## CsLuO2 (cesium lutetium oxide) in P63/mmc, (0001) surface
r2SCAN+rVV10 results
semi-local DFT ionization potential (IP): 1.67 eV
electron affinity Eea calculated with a semilocal XC functional: -1.30 eV

## BaBi3Na2O13Tc (11-20) surface in P-3
r2SCAN+rVV10 results
semi-local DFT ionization potential (IP): 7.80 eV
electron affinity Eea calculated with a semilocal XC functional: 6.03 eV

## BGa2Li2NaO6 (0 1 0) surface in Cmc21
r2SCAN+rVV10 results
semi-local DFT ionization potential (IP): 5.01 eV
electron affinity Eea calculated with a semilocal XC functional: 1.98 eV

## AlInO6Te (0001) surface in P312
r2SCAN+rVV10 results
remark: about 0.7 eV less on a face of like energy
semi-local DFT ionization potential (IP): 8.14 eV
electron affinity Eea calculated with a semilocal XC functional: 5.37 eV

## Ti6Sn4W3MoO32 in P1, (001) surface
r2SCAN results
remark: from the mean of two unlike faces
semi-local DFT ionization potential (IP): 8.90 eV
electron affinity Eea calculated with a semilocal XC functional: 6.89 eV

## La2NiHfO6 (lanthanum nickel hafnium oxide) in P21/c, (0 1 0) surface, against: Si
r2SCAN+U+rVV10 results
remark: about 1.2 eV less on a face of like energy
semi-local DFT ionization potential (IP): 5.95 eV
electron affinity Eea calculated with a semilocal XC functional: 1.62 eV

## Ge3Se4Sn (1 0 0) surface in Pm, against: TiO2
r2SCAN+rVV10 results
remark: from the mean of two unlike faces
semi-local DFT ionization potential (IP): 4.87 eV
electron affinity Eea calculated with a semilocal XC functional: 3.90 eV

## stannite CdCu2SiTe4 (0 0 1) surface in I-42m, against: TiO2
r2SCAN+rVV10 results
semi-local DFT ionization potential (IP): 4.60 eV
electron affinity Eea calculated with a semilocal XC functional: 3.85 eV

## NaBH4 in P42/nmc, (110) surface
r2SCAN+rVV10 results
semi-local DFT ionization potential (IP): 7.28 eV
electron affinity Eea calculated with a semilocal XC functional: 0.54 eV

## Na3CaBiO5 (sodium calcium bismuth oxide) in C2/m, (1 5 1) surface, against: water
r2SCAN+rVV10 results
semi-local DFT ionization potential (IP): 5.33 eV
electron affinity Eea calculated with a semilocal XC functional: 3.37 eV

## Cs2AgI3 (cesium silver iodide) in Pnma, (0 1 3) surface, against: Si
r2SCAN+rVV10 results
remark: about 0.3 eV more on a face of like energy
semi-local DFT ionization potential (IP): 5.26 eV
electron affinity Eea calculated with a semilocal XC functional: 2.10 eV

## O6Sc2Te (30-32) surface in P321
r2SCAN+rVV10 results
remark: about 0.4 eV more on a face of like energy
semi-local DFT ionization potential (IP): 7.57 eV
electron affinity Eea calculated with a semilocal XC functional: 3.84 eV

## AlS2ScTe (0001) surface in P-3m1
r2SCAN+rVV10 results
remark: about 2.3 eV less on a face of like energy
semi-local DFT ionization potential (IP): 7.37 eV
electron affinity Eea calculated with a semilocal XC functional: 5.18 eV

## CsF5Mo6O16 (0 0 1) surface in C2
r2SCAN+rVV10 results
semi-local DFT ionization potential (IP): 9.21 eV
electron affinity Eea calculated with a semilocal XC functional: 6.34 eV

## CuCl2 (copper chloride) in Pnnm, (1 1 0) surface
r2SCAN+rVV10 results
semi-local DFT ionization potential (IP): 7.35 eV
electron affinity Eea calculated with a semilocal XC functional: 6.25 eV

## Cs2BaO2 in R-3m, (0001) surface
r2SCAN+rVV10 results
semi-local DFT ionization potential (IP): 1.60 eV
electron affinity Eea calculated with a semilocal XC functional: -0.06 eV

## AsP3S6 (0 1 0) surface in P-1, against: water
r2SCAN+rVV10 results
semi-local DFT ionization potential (IP): 6.07 eV
electron affinity Eea calculated with a semilocal XC functional: 3.81 eV

## K2WS4 (potassium tungsten sulfide) in Pnma, (0 0 1) surface, against: water
r2SCAN+rVV10 results
semi-local DFT ionization potential (IP): 5.18 eV
electron affinity Eea calculated with a semilocal XC functional: 3.21 eV

## RbLi2Sc3O6 in P-3m1, (0001) surface
r2SCAN+rVV10 results
semi-local DFT ionization potential (IP): 1.15 eV
electron affinity Eea calculated with a semilocal XC functional: -2.80 eV

## BiInF8 (bismuth indium fluoride) in C2, (0 0 1) surface
r2SCAN+rVV10 results
remark: the crystal distorts in a learned potential
semi-local DFT ionization potential (IP): 10.11 eV
electron affinity Eea calculated with a semilocal XC functional: 7.82 eV

## PtTh2N2 (platinum thorium nitride) in P-3m1, (01-11) surface
r2SCAN+rVV10 results
semi-local DFT ionization potential (IP): 4.31 eV
electron affinity Eea calculated with a semilocal XC functional: 3.75 eV

## AgKLi2O7P2 (0 0 1) surface in C2221
r2SCAN+rVV10 results
remark: a learned potential puts a cut that couldn't be used 0.06 J/m² lower
semi-local DFT ionization potential (IP): 5.72 eV
electron affinity Eea calculated with a semilocal XC functional: 2.04 eV

## TiSnMoO7 (titanium tin molybdenum oxide) in P21/m, (0 0 1) surface
r2SCAN+rVV10 results
semi-local DFT ionization potential (IP): 8.94 eV
electron affinity Eea calculated with a semilocal XC functional: 6.80 eV

## AlAsCs2S (0 1 0) surface in Pbam
r2SCAN+rVV10 results
remark: about 0.7 eV less on a face of like energy
semi-local DFT ionization potential (IP): 2.04 eV
electron affinity Eea calculated with a semilocal XC functional: 0.00 eV

## Bi2O8Se2 (0 0 1) surface in C2/c
r2SCAN+rVV10 results
semi-local DFT ionization potential (IP): 8.82 eV
electron affinity Eea calculated with a semilocal XC functional: 5.57 eV

## Ti3TaVO11 in P21/m, (001) surface
r2SCAN+rVV10 results
semi-local DFT ionization potential (IP): 9.04 eV
electron affinity Eea calculated with a semilocal XC functional: 7.95 eV

## Na2Sr2Th3N6 in R-3m, (0001) surface, atoms: as cut
r2SCAN+rVV10 results
semi-local DFT ionization potential (IP): 1.67 eV
electron affinity Eea calculated with a semilocal XC functional: 0.17 eV

## Ba3O9RaSr (0 0 1) surface in P4/nmm
r2SCAN results
semi-local DFT ionization potential (IP): 4.60 eV
electron affinity Eea calculated with a semilocal XC functional: 1.87 eV

## Pb2La2O7 in Fd-3m, (211) surface
r2SCAN+rVV10 results
remark: a learned potential puts a cut that couldn't be used 0.16 J/m² lower
semi-local DFT ionization potential (IP): 5.59 eV
electron affinity Eea calculated with a semilocal XC functional: 4.14 eV

## V2W3O14 (vanadium tungsten oxide) in Cm, (0 0 1) surface
r2SCAN+rVV10 results
semi-local DFT ionization potential (IP): 8.99 eV
electron affinity Eea calculated with a semilocal XC functional: 7.15 eV

## Rb2LuScO4 (rubidium lutetium scandium oxide) in C2/m, (3 1 -1) surface
r2SCAN+rVV10 results
remark: about 2.5 eV less on a face of like energy
semi-local DFT ionization potential (IP): 3.72 eV
electron affinity Eea calculated with a semilocal XC functional: 0.06 eV

## Al2CsSbTe2 (1 1 0) surface in P-4m2
r2SCAN+rVV10 results
semi-local DFT ionization potential (IP): 4.72 eV
electron affinity Eea calculated with a semilocal XC functional: 3.32 eV